First-principles data

marcasite-type cobalt diarsenide, r2SCAN structure, axes c < a < b by HSE06 => mean Fermi velocity 7.54 ×10⁵ m/s